First-principles data

| Formula | Symmetry | Case | Method | Average As 3d5/2 screening shift [eV] |
|---|---|---|---|---|
| YCuAs2 | P4/nmm | element: As | r²SCAN | -0.07 |